Calculated properties

Calculations on B3 beryllium selenide (-1% biaxial strain in the (111) plane) with GLLB-SC yield a calculated lowest direct band-gap energy E_dir of 6.022 eV. Measurements on unstrained BeSe (zincblende, F-43m) find a smallest direct gap of 5.5 eV (direct gap at zone centre).
With DFT-LDA, we obtain for C6H2B2Cl2Se4 (space group No. 2) a calculated lowest direct band-gap energy E_dir of 2.841 eV.